With transition-state theory on rev-vdW-DF2//r²SCAN+rVV10 (no better than guessing on published processes), we obtain for the initial uptake of bis(acetylacetonato)dioxomolybdenum with no inhibitor on clean Pt(111) vs. a-Si3N4 bearing 4.3 NH2/nm² and 4.3 NH/nm² (p_precursor = 10 Pa) (remark: this method missed its lab check on sticking probabilities; first steps on ideal surfaces, not a film's selectivity; one patch of a glass that a learned potential made; the slab has a lower form; this approach missed its lab check on selectivity; uptake on Pt(111) may be too high; uptake on Si3N4 may be too low) a lg of the substrate-to-substrate uptake rate ratio, Pt(111) divided by Si3N4, T = 150 °C of 3.0, a lg of the substrate-to-substrate uptake rate ratio, Pt(111) divided by Si3N4, T = 250 °C of 3.8 and a lg of the substrate-to-substrate uptake rate ratio, Pt(111) divided by Si3N4, T = 350 °C of 4.2.